Within r2SCAN, La5Pb3 (P6_3/mcm) ((0001) in-plane biaxial strain of -1.2%) is found to have a unit-cell parameter a of 9.470 Å, a unit-cell edge length c of 7.213 Å, a mass per unit volume of 7.802 g/cm^3, a ⟨dNN⟩ of 3.306 Å, a minimum first-shell distance around La of 3.267 Å and a longest La–neighbour distance in the first coordination sphere of 4.263 Å.